DFT results

[HSE06] Mg3WPt12 (P4/mmm, #123): N(E) within ~0.4 eV of EF = 0.519 states/eV per atom
[PBEsol] Mn2Fe2NiPd2 (I4mm, #107): N(E) within ~0.4 eV of EF = 1.166 states/eV per atom, spin polarisation in the vicinity of the Fermi level = 16.32 %, largest local spin magnetic moment μ_spin = 2.977 μB
[LDA] Ag2In6Sn (Cm, #8), neutral C_i, 27-atom cell: N(E) within ~0.4 eV of EF = 0.406 states/eV per atom
[HSE06+D3(BJ)] 2H-TaSe2 (P63/mmc), N substituting for Se, 1 in 16 (remark: doubtful: the cell isn't fully relaxed): N(E) within ~0.4 eV of EF = 0.521 states/eV per atom